PBEsol+DMFT predicts that VHf₃C₂Si₂ (P3m1) has a maximum PM-phase persistent d-shell moment of 0.399 μB, a largest unscreened (instantaneous) d-shell local moment of 1.834 μB and a mass enhancement m*/m of 1.230.